We ran r²SCAN+rVV10 on the ligand transfer Cl* + Hdmae → dmae* + HCl (dmae = 2-dimethylaminoethoxide), which hands dmae to a top Mg atom (originally bonded to 5 Cl) on MgCl2(10-14) slab (1.56 nm² cell) and found that its Bader charge of the reacting Cl atom at the transition state is -0.70 e, its Bader charge of the reacting H atom at the transition state is 0.56 e and its Bader charge of the reacting O atom at the transition state is -1.30 e.